compound, symmetry, case, functional, change in total magnetization of the cell upon insertion of one F atom [μB]
Ti₄N₃, R3̄m, Fᵢ, r²SCAN, 0.00